First-principles data

We ran PBEsol on Pb2ScNbO6 (space group Amm2) (+1% uniaxial strain along [100]) and found that its longest Nb–X distance (X = first-shell neighbor) is 1.964 Å and its mean transverse strain ε_trans is -0.321 %.